compound  symmetry  system  method  remark  result
aqueous [Pd(NH2OH)(H2O)3]²⁺  -  square planar, singlet, ligand bound by 1 amine N, protonated at O on N; ligand, in any protonation state: hydroxylamine  ωB97M-V/SMD//B3LYP-D4 with 12 explicit outer waters  a structure keeps a stray imaginary mode  Σq_IAO(outer H2O) 0.63 e
RhAl  Pm-3m  free-standing 1.05 nm thick (110) film, 5 atomic layers, with 8 Cl atoms/nm² adsorbed in an ordered layer on the top face, 300 K, current along [001]  RPBE on rescaled r2SCAN geometries  not checked against measurements; the adsorbed atoms are so close that they probably repel and overlap  Sharvin conductance per unit width 7.88 G₀/nm; ballistic conductance per unit cross-sectional area 0.572 ×10¹⁵ S/m²; Sharvin conductance per unit area relative to the bulk value 1.19; ratio of electrical conductivity to that of the bulk for a common constant relaxation time 0.898; ballistic conductance normalised by that of the bare film for the same transport direction 0.875
(Mg, O)-codoped zb-Al0.75Sc0.25N (Mg on 2.08% of cation sites, O on 2.08% of anion sites)  -  zero external stress, random alloy modelled by one Al35Sc12MgN47O SQS  HSE06 on r2SCAN+rVV10 geometries  not checked against measurements  valence-band maximum relative to that of the wurtzite phase, aligned at the anions -0.11 eV; conduction band edge position relative to the wurtzite conduction band edge, aligned at the anions -0.76 eV
gas-phase dissociative ionization e⁻ + SiMe2(NHtBu) → SiMe(NHtBu) + CH3⁺ + 2 e⁻  -  -  ωB97M-V//ωB97X-D3(BJ)  not checked against measurements  minimum energy thermochemically required for the reaction at 0 K 11.65 eV
the reaction SiBr2CH3* → CH3* + SiBr2* on Si-terminated TaSi2(10-12)  -  -  rev-vdW-DF2  this method missed its lab check  ETS − EIS, with the adsorbed reactant as initial state 0.91 eV
elementary step COH* → OH* + C* on TiN(100) with mixed N/Ti termination  -  -  r2SCAN+rVV10//rev-vdW-DF2  not checked against measurements  energy of reaction with all species adsorbed separately -0.88 eV
Q³ α-cristobalite SiO2(101) surface (4.9 SiOH nm⁻²)  -  loss peak (mostly the O-H stretch of weakly hydrogen-bonded OH bonded to Si; the higher in wavenumber of 2 such) in the infrared difference spectrum (after less before, reacting groups only, field normal to the surface, 20 cm-1 line width) of the step Hf-O-H* + ZrCl4 → Hf-O-ZrCl3* + HCl (earlier: HfCl4 binds at O-H and loses Cl as HCl, then H2O replaces the grafted group's Cl with OH, releasing HCl (three times)), in-plane cell area of 1.6 nm²  r2SCAN+rVV10  not checked against measurements; the product may have lower forms  infrared (IR) absorption intensity lost per simulation cell, as for one line of the same height 3.2 km/mol
product complex of the gas-phase oxygen transfer RhCp + N2O → RhOCp + N2  -  triplet state  PBE0-D3(BJ)//ωB97X-D3(BJ)  not checked against measurements  ΔH(298 K) relative to separated reactants -220.2 kJ mol⁻¹
Al2O3 film on the Al0.25Ga0.75N(0001) substrate  -  O atom (bonded to 3 Al at 1.76 to 1.86 Å; 3.2 Å from the defect's centre; 5.2 Å into the amorphous Al2O3 from the interface at the Ga face (0001) of Al0.25Ga0.75N) at an O vacancy (charge +2; 3.9 Å into the amorphous Al2O3 from the interface at the N face (000-1) of Al0.25Ga0.75N) in a stack  PBEsol ΔSCF on HSE06 geometries  atoms' shifts narrowly missed their lab check; one small model of the interface; the glass has partly ordered; includes a wider rearrangement of the stack; atoms move off their sites  EB(O 1s, with defect) − EB(O 1s, same atom without defect) 2.36 eV; O 1s chemical shift due to initial-state effects, relative to the same atom in the defect-free system 2.14 eV; O 1s ΔBE, final-state part (with defect minus without, same atom) 0.22 eV
initially bare Si0.5Ge0.5(100), with buckled dimers (p(2×2)), after adsorbing 3.3 HF per nm²  -  removal of one surface atom as SiF(g), surface area of 1.23 nm² per cell  HSE06//r2SCAN+rVV10  not checked against measurements; an upper bound; one random arrangement of the alloy  removal energy at the easiest site found, with any ligands taken from the surface 5.52 eV
antiperovskite CInLa3  -  crystal structure from r2SCAN  HSE06  -  ρ₀ × λ, isotropic constant electron mean free path 52.7 ×10⁻¹⁶ Ω m²
an extra Zn atom in borosilicate glass with four B to 15 Si  -  mean over cells' lowest sites  r²SCAN  not checked against measurements; the glass is a bond-switching model  (2+/+) level relative to the valence band maximum 2.19 eV; (+/0) level relative to the valence band maximum 2.30 eV
gas-phase dissociative electron attachment e⁻ + B(CH2Ph)Cl2 → B(CH2Ph)Cl + Cl⁻  -  -  r2SCAN-D4//ωB97X-D3(BJ)  not checked against measurements  minimum energy thermochemically required for the reaction at 0 K 1.51 eV
Mo  Im-3m  step along [1-11] on the (110) surface, unreconstructed, one layer high, from the vicinal (3 2 -1) surface with terraces 6.4 Å wide  PBEsol  -  decrease in step formation energy per step period upon structural relaxation 179 meV; number of missing neighbors within 3.25 Å per step period, in excess of those of the terraces 2; step-edge repeat length 2.71 angstrom; step height 2.21 angstrom
gaseous Ga(iPrCp)  -  -  PBE0-D3(BJ)  -  r_min(Ga–C), centre to ligand 2.402 angstrom; longest Ga–C distance from central atom to ligand 2.428 angstrom; q_IAO of the central Ga 0.25 e; Bader partial charge on the Ga centre 0.49 e
single Cu adatom at a B-type step on Cu(111) with Mn in every other edge site  -  -  transition-state theory on RPBE with PBEsol's prefactor  the same calculation in r2SCAN+rVV10 missed its lab check on barriers; the added element's arrangement is assumed  terrace diffusion hop rate per path at 25 °C 7.1e+10 s⁻¹